* NiSi2 (Fm-3m), Ru migration by the vacancy mechanism, on Ni's site, paired with a vacancy of Ni: r2SCAN net Bader charge of the Ru atom in the transition state -0.75 e, Ru magnetic moment at the saddle point 0 μB, saddle-point relaxation volume 2.2 Å^3, shortest Ru-Si interatomic distance at the saddle point 2.36 angstrom, shortest Ru-Ni interatomic distance at the saddle point 2.73 angstrom
* Ta2C (P-3m1), Ru migration by the interstitial mechanism: r2SCAN Bader charge of Ru in the lowest-energy configuration -1.59 e
* clean Ru(0001), surface Ru atom (bonded to 9 Ru, and to O of the adsorbate; 0.1 Å above the adsorbate-free surface's top heavy atom) beside intact adsorbed Hf(MeCp)2Me(OMe), adsorbed at an areal density of 0.63/nm²: r2SCAN on r2SCAN+rVV10 geometries (remark: partly dissociated, with a bond stretched by over 18%; at best metastable, as a reacted form is lower) ground-state partial charge on Ru from Bader analysis 0.03 e, Bader charge on Ru in the core-hole state, including the charge of the hole -0.24 e
* ruthenium interstitial in amorphous GeSe, in the +4 charge state, mean over the most stable site of each cell: r2SCAN (remark: a learned potential made the glass; charge or spin leaves the guest in some cells) net Bader charge of Ru 0.03 e, total magnetic moment 0.0 μB
* ScAl (Pm-3m), Ru migration by the vacancy mechanism, on Al's site, paired with a vacancy of Al: r2SCAN Bader charge of Ru in the lowest-energy configuration -2.45 e, μ(Ru) in the lowest-energy state 0 μB, relaxation volume in the lowest-energy state -10.0 Å^3, shortest Ru–Sc interatomic distance in the most stable configuration 2.80 angstrom, shortest Ru–Al interatomic distance in the most stable configuration 3.24 angstrom
* clean AlN(10-10) slab, Ru atom (bonded to 5 C, and to 2 N and 2 Al of the surface) of adsorbed RuCp2 (with a ligand detached from its metal), adsorbed at an areal density of 1.08/nm²: r2SCAN on r2SCAN+rVV10 geometries (remark: partly dissociated, with a bond stretched by over 18%) ground-state partial charge on Ru from Bader analysis 0.57 e, Bader charge on Ru in the core-hole state, including the charge of the hole 0.34 e, screening electrons gained by the adsorbate with the core hole (Bader count, which overstates charge transfer) 0.50